Calculated properties

ScZnAsO [P4/nmm, No. 129] by DFT (r2SCAN) (remark: doubtful) → lattice thermal conductivity in the c direction at 300 K 1.822 W m⁻¹ K⁻¹
alpha-quartz SiO2 [P3221], +4.5% shear strain between [1-100] and [0001] by PET-OMAD-S (machine-learned potential) → E_strain 4.495 meV atom⁻¹, shear stress 2.492 GPa
intermetallic Ag5Cu3 [P4/mmm, No. 123], [110] axis strained uniaxially by +1.5% by PET-OMat-S (machine-learned potential) (remark: without LO-TO splitting) → highest phonon wavenumber at q = 0 (without LO–TO splitting) 217 1/cm
MgAuIn [F-43m] by RPA@r²SCAN → heat of formation -0.4 eV atom⁻¹
SrMgCu2Si2 [P-3m1] by hybrid DFT (HSE06) → mean density of states in a window of roughly ±0.2 eV centred on E_F 0.335 states/eV per atom, Hill shear modulus 49.60 GPa, VRH-averaged elastic modulus E 120.7 GPa, elastic stiffness coefficient c11 169.4 GPa, elastic stiffness coefficient c12 37.24 GPa, elastic stiffness coefficient c13 33.70 GPa
NaCuF6 [R-3m], at 1.5 GPa by DFT (PBEsol) → wavenumber of the lowest-lying optical phonon at the Brillouin zone centre (negative if imaginary) -64.98 1/cm
Ba4SiGeS4Se4 [Pm, No. 6], [010] axis strained uniaxially by +1.5% by r²SCAN+D3(BJ)-ATM → atomic volume 29 Å³ per atom
lithium titanium chloride (Li2TiCl6) [R-3, No. 148] by SG4 (remark: doubtful: it includes the strain energy of another functional's geometry) → heat of formation -1.6 eV atom⁻¹
PtCuPS2 [Cmc21, No. 36] by DFT (r2SCAN) (remark: doubtful: the gap is so narrow that the bands may be crossed or inverted) → calculated lowest direct bandgap 0.703 eV
Sb2OSeS [P1, No. 1] by AM05 (remark: doubtful: the cells may differ in a second way, such as a distortion that only some of them made, so their differences needn't come from the stated change) → atomic volume 24 Å³ per atom
intermetallic BaIn2Ga2 [I4/mmm, No. 139], at p = 2 GPa by DFT (LDA) → calculated bandgap energy 0.0 eV
Al5PAsSb3 [R3m, No. 160] by DFT (PBEsol) → heat of formation -0.2 eV atom⁻¹